{"compound": "a-InGaZnO4 (cooling rate 3 K/ps)", "system": "O atom (bonded to 1 In and 1 Ga; 3.94 Å from the defect) at interstitial H (charge -1; as a hydroxyl; nearest metals Zn at 2.5 Å, Ga at 2.7 Å, Ga at 2.8 Å, Zn at 2.8 Å and In at 2.9 Å)", "method": "LAK on r2SCAN geometries", "remark": "such values missed their lab check; a learned potential made the glass; metals trap two of the electrons, and in HSE06 such forms are almost never as stable as charge +1; the sign means little, as η is near 1", "nuclear quadrupole coupling constant C_Q of ¹⁷O [MHz]": 4.73}